First-principles data

Formula  Space group  Case  Theory  Remark  log10 of the free hole concentration in cm⁻³ at 700 K  Fermi energy E$_{F}$ above the valence band maximum at 700 K [eV]
orthorhombic CaTiO3  Pnma  put: acceptor, on: cation, density: 19, kelvin: 700, level: hse06-edges, depth: 0.05  py-sc-fermi, on r2SCAN's energies with HSE06's band edges  with a chosen level of 0.05 eV  13.1  1.15